Simulation summary

## tin on the gallium site with added hydrogen near the interface of a-Al2O3 on a-InGa3Zn2O8, 6.3 Å into the a-InGa3Zn2O8 from interface 1
DFT-HSE06 results
remark: one site in one model; shallow levels aren't counted; includes a wider rearrangement of the stack; its depth differs with its charge
stable defect charge from VBM to CBM of amorphous InGa3Zn2O8: 2 e

## O vacancy with 2 added H atoms near the amorphous HfO2/amorphous InGa3Zn2O8 interface, 2.0 Å into the a-HfO2 from interface 1
DFT-HSE06 results
remark: one site in one model; shallow levels aren't counted; the passivant doesn't stay bonded at the defect; includes a wider rearrangement of the stack
stable defect charge from VBM to CBM of amorphous InGa3Zn2O8: 4 e